We ran r2SCAN+rVV10 on C49 HfSi₂ and found that its net spin moment is 0.00 Bohr magnetons per atom.

We ran r2SCAN+rVV10 on TiYSbO₆ (space group P312, no. 149) and found that its bulk elastic modulus is 165 GPa.